Simulation summary

Ba₃ScHf₂O₉ (P3̄m1, No. 164) | SCAN+rVV10 | density of states within about 0.4 eV of the Fermi level: 0.590 states/eV per atom
strontium phosphide (Sr₃P₂) (P3̄m1, No. 164), (101̄0) surface, thickness t = 13.2 Å | HSE06 | calculated band gap: 0.37 eV
PdAu (C2/m, No. 12) | PBEsol | density of states within about 0.4 eV of the Fermi level: 0.968 states/eV per atom
LiTiIrSi (F4̄3m, No. 216), neutral vacancy on the Si sublattice (VSi), supercell of 64 atoms | HSE06 | calculated widest gap near the Fermi level: 0.622 eV | calculated gap between filled and empty levels: 0.000 eV | net spin moment of the cell: 2 μB | largest spin moment on one atom: 0.176 μB